Computed values

bare Mo(110), reaction MoCl5 → MoCl4* + Cl* at a full inhibitor layer of ethanethiol (bound by EtSH → C2H5S* + ½ H2; 5.9 per nm²), 1.54 nm² cell, gas at 10 Pa | transition-state theory on rev-vdW-DF2//r2SCAN+rVV10 (remark: not checked against measurements; each molecule is taken to wait as the bound ion; from a constrained structure, not a true saddle; the adsorbed precursor is ionized, so this holds only at about one per cell; the inhibitors move aside, over an unknown barrier; the top may be a constrained point on the way into the layer; with estimated vibrations) | log10 of the rate constant of the reaction from the adsorbed state in s⁻¹ (400 °C): 0.4
gas-phase dissociation Nb(O)Me → NbO + CH3 | r2SCAN-D4//ωB97X-D3(BJ) (remark: not checked against measurements) | bond dissociation energy at 0 K: 2.45 eV
amorphous Si3N4 with 4.3 NH2 and 4.3 NH per nm², reaction Mo(CO)6 → Mo(CO)5* + CO at a full inhibitor layer of HCOOH (bound by HCOOH + NH2* → CHO2* + NH3; 4.3 per nm²), less one molecule per cell,, 1.16 nm² cell, gas at 10 Pa | transition-state theory on rev-vdW-DF2//r2SCAN+rVV10 (remark: not checked against measurements; its edge-sharing tetrahedra may be unusually reactive; one patch of a glass that a learned potential made; the slab has a lower form; with estimated vibrations) | log10 of the net rate per site in s⁻¹, ignoring competing reactions (150 °C): -10.7 | log10 of the net rate per site in s⁻¹, ignoring competing reactions (250 °C): -8.6 | log10 of the net rate per site in s⁻¹, ignoring competing reactions (350 °C): -7.2
H atom transfer from adsorbed SiH2Cl2 to the Si-terminated (112) surface of tetragonal WSi2, leaving SiHCl2* | harmonic transition-state theory on rev-vdW-DF2 (remark: this method missed its lab check on barriers) | log10 of the forward rate constant in s⁻¹ (200 °C): 10.0 | log10 of the forward rate constant in s⁻¹ (300 °C): 10.3 | log10 of the forward rate constant in s⁻¹ (400 °C): 10.5 | log10 of the backward rate constant in s⁻¹ (300 °C, per site at unit coverages): 0.0 | log10 of the reaction probability per collision from the gas (300 °C): -2.4